formula	space group	system	theory	remark	result
AuK<sub>5</sub>O<sub>2</sub>Se	P4/mmm	-	PBEsol	-	formation energy -1.1 eV per atom
Cu2AlInO4	R-3m	-	CAM-B3LYP	-	theoretical smallest direct gap 6.361 eV; shear modulus (Hill average) 52.69 GPa; Young's modulus (Hill average) 142.2 GPa; elastic constant C11 212.1 GPa; elastic constant C12 97.46 GPa; elastic constant C13 102.8 GPa
Y<sub>4</sub>CaSrO<sub>8</sub>	Amm2	-	MS-PBEl	doubtful: it includes the strain energy of another functional's geometry	formation energy -3.3 eV per atom
GaCuSiTe<sub>4</sub>	I-4	on the lattice of CuInSiTe4	MACE-MPA-0 (machine-learned potential)	-	bulk modulus 21 GPa
V<sub>2</sub>RbCsF<sub>8</sub>	P4/nmm	-	PBE+U	-	volume 17 Å³ per atom
Hf<sub>4</sub>C<sub>3</sub>O	R-3m	-	r2SCAN+D3(BJ)-ATM	-	formation energy -1.6 eV per atom
CrPTe<sub>3</sub>	C2/m	-	rev-vdW-DF2	-	net magnetic moment 0.5 μB per atom
BAlN<sub>2</sub>	Pca2<sub>1</sub>	+3% biaxial strain in the (001) plane	LDA	-	hole mass (harmonic mean over directions) 0.700 m_e